DFT results

DFT-PBEsol run on BiInAuNi3 in No. 156, (11-20)-oriented surface, 6.6-Å-thick slab finished: surface energy = 0.94 J/m²
DFT (r2SCAN) run on NbY4N5 in No. 79, (110)-oriented surface, 5.3-Å-thick slab finished: surface energy = 1.84 J/m²
SG4 run on IrBa2O3 in No. 71, (010)-oriented surface, 4.0-Å-thick slab (remark: doubtful: it includes the strain energy of another functional's geometry) finished: surface energy = 0.73 J/m²
r²SCAN+rVV10 run on CrNa2O4 in No. 121, (100)-oriented surface, 8.3-Å-thick slab finished: surface energy = 0.40 J/m²
DFT (r2SCAN) run on B2PSb in No. 160, (11-20)-oriented surface, 5.2-Å-thick slab finished: surface energy = 1.26 J/m²
vdW-DF2 run on NbTa2Ge2 in No. 127, (100)-oriented surface, 3.4-Å-thick slab finished: surface energy = 1.66 J/m²
SCAN+rVV10 run on KSrSb in P63/mmc, (10-10) surface, 5.0 Å film (remark: doubtful: it includes the strain energy of another functional's geometry) finished: surface energy = 0.93 J/m²
DFT-PBEsol run on Al2AuSc3 in No. 123, (110)-oriented surface, 12.0-Å-thick slab finished: surface energy = 1.42 J/m²
DFT-PBEsol run on Ca2Mg5Y in I4/mmm, (100) surface, 8.0 Å film finished: surface energy = 0.76 J/m²
DFT-PBEsol run on PtPu in No. 63, (001)-oriented surface, 17.0-Å-thick slab finished: surface energy = 1.41 J/m²
MACE-MPA-0 (machine-learned potential) run on Ru2WSi in No. 123, (110)-oriented surface, 4.0-Å-thick slab finished: surface energy = 2.29 J/m²
DFT (LDA) run on ZnCuNiY in No. 160, (11-20)-oriented surface, 8.3-Å-thick slab (remark: doubtful: it includes the strain energy of another functional's geometry) finished: surface energy = 1.60 J/m²